DFT results

compound; symmetry; method; result
Ba6Sr7; No. 166; r2SCAN; "Ba 5d partial density of states at the Fermi level per eV per Ba atom 0.63; Sr 4d partial density of states at the Fermi level per eV per Sr atom 0.62"
Zr2NH2; No. 164; r2SCAN; "Zr 4d partial density of states at the Fermi level per eV per Zr atom 0.74; N 2p partial density of states at the Fermi level per eV per N atom 0.10; H 1s partial density of states at the Fermi level per eV per H atom 0.012"
Ti5Si2Bi2; Cmce; r2SCAN; "Ti 3d partial density of states at the Fermi level per eV per Ti atom 1.16; Si 3p partial density of states at the Fermi level per eV per Si atom 0.092; Bi 6s partial density of states at the Fermi level per eV per Bi atom 0.017; Bi 6p partial density of states at the Fermi level per eV per Bi atom 0.15"
K4NaMg3F12; No. 229; r2SCAN; F 2p partial density of states at the Fermi level per eV per F atom 0.89
Zr6GaBi2; No. 189; r2SCAN; "Zr 4d partial density of states at the Fermi level per eV per Zr atom 0.44; Ga 4s partial density of states at the Fermi level per eV per Ga atom 0.005; Ga 4p partial density of states at the Fermi level per eV per Ga atom 0.066; Bi 6s partial density of states at the Fermi level per eV per Bi atom 0.002; Bi 6p partial density of states at the Fermi level per eV per Bi atom 0.079"
FeZn8; No. 139; r2SCAN; "Fe 3d partial density of states at the Fermi level per eV per Fe atom 0.63; Zn 3d partial density of states at the Fermi level per eV per Zn atom 0.006"
Pd12InBi3; P4/mmm; r2SCAN; "Pd 4d partial density of states at the Fermi level per eV per Pd atom 0.35; In 5s partial density of states at the Fermi level per eV per In atom 0.043; In 5p partial density of states at the Fermi level per eV per In atom 0.17; Bi 6s partial density of states at the Fermi level per eV per Bi atom 0.039; Bi 6p partial density of states at the Fermi level per eV per Bi atom 0.71"
Y2Zr3Ge4; P21/c; r2SCAN; "Y 4d partial density of states at the Fermi level per eV per Y atom 0.72; Zr 4d partial density of states at the Fermi level per eV per Zr atom 1.09; Ge 4s partial density of states at the Fermi level per eV per Ge atom 0.008; Ge 4p partial density of states at the Fermi level per eV per Ge atom 0.11"